Crystal, Symmetry, Case, Method, Remark, Result, expt.
InBiS2, P2_1/m, "(100)-oriented surface, slab thickness = 12.5 Å", rev-vdW-DF2, -, work function 4.7 eV, -
Al4CO4 (aluminium tetraoxycarbide), Cmc2_1, -, HSE06, -, calculated largest gap near EF 5.181 eV; calculated HOMO-LUMO gap 5.181 eV, -
K2Sn2S5, C2/c, "neutral V_S center (site 1 of 3), 36-atom supercell, referenced to the pure elements", PBEsol, -, ΔEf 1.8 eV, -
ZrCoGe, Pnma, "(010)-oriented surface, slab thickness = 9.7 Å", HSE06, -, calculated Eg 0.0 eV, -
Nb2WSe2S4, Cm, -, PET-MAD-S 1.6 (machine-learned potential), doubtful: it includes the strain energy of another functional's geometry, heat of formation -1.0 eV per atom, -
Fe5C2, C2/c, -, HSE06, -, calculated Eg 0.0 eV, -
EuCd2Sb2, P-3m1, "(0001)-oriented surface, slab thickness = 7.4 Å", PBEsol, -, γ_surf 0.4 J/m², -
hexagonal GaTe, P63/mmc, "Fe substituting for Te, 1 in 16", rVV10, "doubtful: the moment doesn't fit the electron count, so bands are partly filled on this k-mesh", density of states within about 0.4 eV of the Fermi energy 0.180 states/eV per atom; spin polarization near the Fermi level -26.87 %; total magnetic moment per cell 2.476 Bohr magnetons; largest local spin magnetic moment μ_spin 2.698 Bohr magnetons, -
NbW3Si8, P4/mmm, "Sb_Si center (site 4 of 4), on 1 of 32 sublattice sites", r2SCAN+SOC, -, substitution energy E_sub 1.7 eV, -
ZrTa2Ir2Ga2, R-3m, "(10-11)-oriented surface, slab thickness = 11.1 Å", r2SCAN+SOC, -, calculated Eg 0.0 eV, -
ZrTa2Si2, P4/mbm, -, r2SCAN+SOC, -, density of states within about 0.4 eV of the Fermi energy 0.285 states/eV per atom, -
MoRuRhCo, Pm, "neutral Co-on-Mo antisite (site 1 of 2), 32-atom cell, from the pure elements", vdW-DF2, doubtful: it includes the strain energy of another functional's geometry, ΔEf 0.6 eV, -
YGeS, I4/mmm, "Si substituting for Ge, 1 in 10", PBEsol, -, density of states within about 0.4 eV of the Fermi energy 0.372 states/eV per atom, -
Ta4Te3S5, Pm, -, r2SCAN+D3(BJ), doubtful: it includes the strain energy of another functional's geometry, heat of formation -0.9 eV per atom, -
MgCdZnO3, P6_3mc, "neutral Zn_Cd center, 48-atom supercell, referenced to the pure elements", r2SCAN, -, ΔEf -1.1 eV, -
MgPbSnS3, P3m1, "(11-20)-oriented surface, slab thickness = 4.0 Å", r2SCAN, -, electron affinity 2.6 eV, -
Cd2SiGeO6, R3, -, SCAN, -, CBM effective mass 0.26 m_e, -
LaScNiS3, P2_1/m, "neutral V_S center (6-fold site), 24-atom supercell, referenced to the pure elements", mBEEF, doubtful: it includes the strain energy of another functional's geometry, ΔEf 3.9 eV, -
Cd3Zn2Se4Te, Cm, "neutral Se-on-Cd antisite (site 2 of 3), 30-atom cell, from the pure elements", PBEsol, -, ΔEf 2.5 eV, -
ScAgSnS3, Cmcm, "(010)-oriented surface, slab thickness = 20.5 Å", PBEsol, -, γ_surf 0.2 J/m², -
Ca4Ni3Bi8, P-4m2, "neutral V_Ca center (11-fold site), 30-atom supercell, referenced to the pure elements", r2SCAN+rVV10, -, ΔEf 2.8 eV, -
PdZrWSe6, Cm, "2D slab, thickness of 2 layers", r2SCAN+SOC, doubtful, work function 5.6 eV, -
Co3NiO8, R-3m, "sheet, 2 layers", r2SCAN, -, density of states within about 0.2 eV of the Fermi energy 0.502 states/eV per atom; spin polarization near the Fermi level -98.84 %; largest local spin magnetic moment μ_spin 0.740 Bohr magnetons, -
CuHg2InS4, Pmn2_1, "Ni_Cu center, on 1 of 4 sublattice sites", PET-OMat-S (machine-learned potential), -, substitution energy E_sub 0.6 eV, -
HfMoN2, P-6m2, -, LDA, doubtful: it includes the strain energy of another functional's geometry, heat of formation -1.3 eV per atom, -
Si2C (disilicon carbide), Cm, -, PBEsol, -, density of states within about 0.4 eV of the Fermi energy 0.186 states/eV per atom, -
Co3B2O6, Pnnm, "In substituting for Co (site 2 of 2), 1 in 12", r2SCAN, not the ground state, a 4.535 angstrom; b 5.482 angstrom; c-axis length 8.477 angstrom; mean dopant-site bond length (CN = 6) 2.163 angstrom; volume change per atom 1.833 %, -
YSc2Rh3, P4/mmm, "neutral Sc_Y center, 24-atom supercell, referenced to the pure elements", HSE06, doubtful: it includes the strain energy of another functional's geometry, ΔEf -0.4 eV, -
Al2O3, C2/c, "(010) surface, 8.6 Å film", optB86b-vdW, doubtful: it includes the strain energy of another functional's geometry, γ_surf 1.8 J/m², Al2O3 (phase not stated): mean surface energy = 0.905 J/m² (face)
TaW2Mo2, R-3m, -, r2SCAN+SOC, -, calculated Eg 0.0 eV, -
Ca2Ir3Si, R-3m, -, HSE06, -, density of states within about 0.4 eV of the Fermi energy 0.409 states/eV per atom, -
Ta2NbW3, C2/m, "Hf_Ta center (site 2 of 3), on 1 of 12 sublattice sites", r2SCAN+SOC, -, density of states within about 0.4 eV of the Fermi energy 0.775 states/eV per atom, -